First-principles data

potassium lanthanum titanium oxide KLaTi2O6 [C2/m, no. 12], ε_[010] = +1%, uniaxial by DFT-r2SCAN → longest distance from Ti to its first shell of neighbours 1.973 Å, mean transverse strain -0.225 %
tialite (aluminum titanate), ε_[001] = +2%, uniaxial by DFT-r2SCAN → longest distance from Ti to its first shell of neighbours 2.180 Å, mean transverse strain -0.474 %
Hf3Ti2In intermetallic [Cmmm, no. 65], pressure: 1.5 GPa by DFT-r2SCAN → longest distance from Ti to its first shell of neighbours 3.159 Å, change in volume -1.336 %
Sc3Zr2TiCo6 intermetallic [Cmmm, no. 65], (001) in-plane biaxial strain of +2.4% by DFT-r2SCAN (remark: doubtful) → longest distance from Ti to its first shell of neighbours 2.707 Å
Ti3Co [Immm] by DFT-r2SCAN → longest distance from Ti to its first shell of neighbours 3.251 Å
ordered Hf0.5Ti0.5Ge2 [Amm2, no. 38] by DFT-r2SCAN → longest distance from Ti to its first shell of neighbours 3.014 Å
Ti3Ru intermetallic [Immm, no. 71], (001) in-plane biaxial strain of +2% by DFT-r2SCAN → longest distance from Ti to its first shell of neighbours 3.334 Å, strain normal to the (001) plane -1.513 %
C54 titanium disilicide [Fddd, no. 70], ε_[001] = +2.4%, uniaxial by DFT-r2SCAN → longest distance from Ti to its first shell of neighbours 2.781 Å, mean transverse strain -0.313 %